compound, symmetry, case, theory, remark, result, experiment
W2N, P-31m, -, r2SCAN meta-GGA, -, DOS within ~0.2 eV of EF 0.521 states/eV per atom; shear modulus (VRH average) 130.3 GPa; E_VRH 347.9 GPa; elastic stiffness coefficient c11 504.3 GPa; elastic stiffness coefficient c12 210.5 GPa; elastic stiffness coefficient c13 325.0 GPa, "W2N (fcc, Fm-3m): Young's modulus 295 GPa (film, 298 K, nanoindentation)"
Nb4W2Mo3, P-3m1, -, BEEF-vdW, doubtful, DOS within ~0.2 eV of EF 0.589 states/eV per atom, -
Nb5Pb, Cmmm, -, OFR2, -, DOS within ~0.2 eV of EF 0.849 states/eV per atom, -
CuPt, Pm-3m, -, r2SCAN meta-GGA, -, DOS within ~0.2 eV of EF 1.211 states/eV per atom; mean Fermi velocity ⟨vF⟩ 3.060 10⁵ m/s; energy relative to the Pmmn phase -4.95 meV per atom, -
TiRuPt2Si5, P3m1, -, WC, -, DOS within ~0.2 eV of EF 0.363 states/eV per atom, -
Ga4NSb3, P3m1, -, r2SCAN+D3(BJ), -, DOS within ~0.2 eV of EF 0.163 states/eV per atom, -
CoCuTi, I4mm, at 7.5 GPa, TM, -, DOS within ~0.2 eV of EF 0.698 states/eV per atom; mean Fermi velocity ⟨vF⟩ 2.270 10⁵ m/s; degree of spin polarisation around EF -42.08 %; maximum site-projected spin moment 0.809 μ_B, -
Sn3Ge2, Cm, -, TM, -, DOS within ~0.2 eV of EF 0.431 states/eV per atom, -
As4TeY5, Immm, -, DFT (PBEsol), -, DOS within ~0.2 eV of EF 0.183 states/eV per atom, -
Fe2P2Ta, P-3m1, -, HSE06 hybrid DFT, -, DOS within ~0.2 eV of EF 0.511 states/eV per atom, -
alpha′-Ag3In, -, -, DFT-LDA, -, DOS within ~0.2 eV of EF 0.300 states/eV per atom; mean Fermi velocity ⟨vF⟩ 12.37 10⁵ m/s, -
Zr4SnC2Sb, P-6m2, at 3 GPa, HSE06 hybrid DFT, -, DOS within ~0.2 eV of EF 0.326 states/eV per atom, -
Co7Ta2, C2/m, on the lattice of Hf2Co7, r2SCAN meta-GGA, -, DOS within ~0.2 eV of EF 0.943 states/eV per atom; degree of spin polarisation around EF -43.90 %; maximum site-projected spin moment 1.808 μ_B, -
orthorhombic Cu2GeSe3, -, -, DFT-LDA, -, DOS within ~0.2 eV of EF 0.156 states/eV per atom, -
Ru3CuGa4, R-3m, at 4 GPa, AM05, -, DOS within ~0.2 eV of EF 0.270 states/eV per atom, -
ZrNb4, C2/m, -, DFT (PBEsol), -, DOS within ~0.2 eV of EF 1.577 states/eV per atom, -
Co3NiPd2Pt2, I-4m2, +0.75% biaxial strain in the (100) plane, DFT (PBEsol), "doubtful: the cells may differ in a second way, such as a distortion that only some of them made, so their differences needn't come from the stated change", DOS within ~0.2 eV of EF 1.177 states/eV per atom, -
BMo, I41/amd, "-4.5% uniaxial strain along [001], other dimensions held", DFT-LDA, -, DOS within ~0.2 eV of EF 0.316 states/eV per atom, -
Sr2Au2Bi, Cmmm, -, DFT (PBEsol), -, DOS within ~0.2 eV of EF 0.277 states/eV per atom, -
infinite-layer LaNiO2, -, at 15 GPa, OFR2, -, DOS within ~0.2 eV of EF 0.261 states/eV per atom; mean Fermi velocity ⟨vF⟩ 4.502 10⁵ m/s; degree of spin polarisation around EF -14.09 %; maximum site-projected spin moment 0.605 μ_B, -
D019 SnTi3, P63/mmc, -, DFT (PBEsol), -, DOS within ~0.2 eV of EF 1.078 states/eV per atom, -
MgSc2Ir, P4/mmm, -, vdW-DF-C09, -, DOS within ~0.2 eV of EF 0.612 states/eV per atom; mean Fermi velocity ⟨vF⟩ 3.913 10⁵ m/s, -
ordered Sn0.5Si2.5C, Pmm2, -, r2SCAN+rVV10, -, DOS within ~0.2 eV of EF 0.242 states/eV per atom, -
InNSc2, R-3m, -1% uniaxial strain along [0001], DFT (PBEsol), -, DOS within ~0.2 eV of EF 0.521 states/eV per atom; mean Fermi velocity ⟨vF⟩ 4.432 10⁵ m/s; strain energy 1.112 meV per atom; uniaxial stress σ (positive in tension) -1.991 GPa, -